DFT results

crystal  system  method  remark  r(Al_attacked–O_leaving) [Å]  distance between the attacked Al and the attacking H of the molecule [Å]  d(H_attacking–H_transferred) [Å]  distance between the leaving O and the transferred H [Å]
amorphous-phase Al3O3N  reaction Al-O + H2 → Al-H + H-O of one molecule with one Al-O bond, at one 1.74 Å bond picked for a low transition state, with the attacked Al bonded to 3 O and 1 N, and the leaving O to 3 Al at angles of 117° and 126° to the bond, in the product  r2SCAN+rVV10  a learned potential made the glass; other bonds change too; the attacked bond doesn't fully break  1.86  1.78  1.87  0.98